## GaP0.9375Sb0.0625/AlAs0.0625P0.9375 on GaP(001)
HSE06 + SOC results
conduction band offset ΔE_c (positive if lower in GaP0.9375Sb0.0625): -0.561 eV
valence band offset ΔE_v (positive if lower in AlAs0.0625P0.9375): 0.804 eV
theoretical band gap E_g of GaP0.9375Sb0.0625: 1.892 eV
theoretical band gap E_g of AlAs0.0625P0.9375: 2.135 eV

## TaS2(0001) [P63/mmc] deposited on Y3Al5O12(100) [Ia-3d]
r2SCAN+rVV10 results
remark: this method failed a lab check: work of separation
ideal work of separation: 0.67 J/m2

## Si(110)–Mo interface
DFT (r2SCAN) results
γ_int: 0.51 J/m2

## film of LiBr(100) [Fm-3m] on ZrO2(100) [P42/nmc]
r2SCAN+rVV10 with HSE06 band edges results
valence band offset ΔE_v (positive if lower in ZrO2): 0.22 eV
conduction band offset ΔE_c (positive if lower in ZrO2): 0.66 eV